Calculated properties

Ti3S5Se (P3m1)
functional: r2SCAN+D3(BJ)
density: 3.619 g/cm³
mean distance to the nearest neighbour: 2.447 Å
lattice constant a: 3.355 Å
lattice constant c: 18.02 Å
mean distance from the Ti site to its 6 nearest neighbours: 2.457 Å

Ga2SbAs (Pmn21)
functional: r2SCAN meta-GGA
density: 5.432 g/cm³
mean distance to the nearest neighbour: 2.504 Å

Co4Ga3Ge (R-3m)
functional: r2SCAN meta-GGA
density: 9.206 g/cm³
mean distance to the nearest neighbour: 2.447 Å
lattice constant a: 4.042 Å
lattice constant c: 19.80 Å
mean distance from the Ge site to its 8 nearest neighbours: 2.451 Å

F2HNa (R-3m)
functional: DFT (PBEsol)
density: 2.128 g/cm³
mean distance to the nearest neighbour: 1.438 Å
lattice constant a: 3.488 Å
lattice constant c: 13.78 Å
mean distance from the Na site to its 6 nearest neighbours: 2.320 Å
experiment: density 2.14 g/cm³, a = 3.468, c = 13.76 Å (CsCl2I type, 298 K)